Simulation summary

Q: What does r2SCAN meta-GGA give for amorphous Si87Mg13 oxynitride with 27% N (remark: a learned potential made the glass)?
A: The static dielectric constant is 6.04.

Task: estimate the r2SCAN meta-GGA result for amorphous Se-Si-Ge (25 at.% Si and 21 at.% Ge, balance Se) (remark: a learned potential made the glass).
Answer: static dielectric constant 10.0

Q: What does r2SCAN meta-GGA give for amorphous Se-Ge-Ga (25 at.% Ge and 12 at.% Ga, balance Se) (remark: a learned potential made the glass)?
A: The static dielectric constant is 10.1.

Q: What does r2SCAN meta-GGA give for amorphous Ta-Ba-Ga-Ge-O (cation ratio Ta:Ba:Ga:Ge = 52:19:17:12) (remark: a learned potential made the glass)?
A: The static dielectric constant is 14.8.

Q: What does r2SCAN meta-GGA give for amorphous Zr-Si-Y-O (cation ratio Zr:Si:Y = 43:29:28) (remark: a learned potential made the glass)?
A: The static dielectric constant is 15.4.

Task: estimate the r2SCAN meta-GGA result for amorphous Hf26.1Si7.8O62.8N3.3 (remark: a learned potential made the glass).
Answer: static dielectric constant 14.8

Q: What does r2SCAN meta-GGA give for amorphous La-Ti-O (cation ratio La:Ti = 59:41) (remark: a learned potential made the glass)?
A: The static dielectric constant is 25.1.

Q: What does r2SCAN meta-GGA give for amorphous Hf62Si19Sc13Al6 oxide (remark: a learned potential made the glass)?
A: The static dielectric constant is 14.0.

Task: estimate the r2SCAN meta-GGA result for amorphous In-Sn-Si-O (cation ratio In:Sn:Si = 65:21:14) (remark: a learned potential made the glass).
Answer: static dielectric constant 14.7

Q: What does r2SCAN meta-GGA give for amorphous Si-Al-Zr-O (cation ratio Si:Al:Zr = 68:16:16) (remark: a learned potential made the glass)?
A: The static dielectric constant is 5.36.

Task: estimate the r2SCAN meta-GGA result for amorphous Si-B-O (cation ratio Si:B = 78:22) (remark: a learned potential made the glass).
Answer: static dielectric constant 3.58

Task: estimate the r2SCAN meta-GGA result for amorphous Sr-Al-Si-O (cation ratio Sr:Al:Si = 37:33:30) (remark: a learned potential made the glass).
Answer: static dielectric constant 8.47

Q: What does r2SCAN meta-GGA give for amorphous Hf-Sc-Sr-O (cation ratio Hf:Sc:Sr = 54:35:11) (remark: a learned potential made the glass)?
A: The static dielectric constant is 19.2.

Task: estimate the r2SCAN meta-GGA result for amorphous Al-Si-Hf-O (cation ratio Al:Si:Hf = 47:31:22) (remark: a learned potential made the glass).
Answer: static dielectric constant 8.69

Q: What does r2SCAN meta-GGA give for amorphous Hf32Si5.7O36.1N26.2 (remark: a learned potential made the glass)?
A: The static dielectric constant is 21.0.

Q: What does r2SCAN meta-GGA give for amorphous Ti91Ta9 oxide (remark: a learned potential made the glass)?
A: The static dielectric constant is 32.7.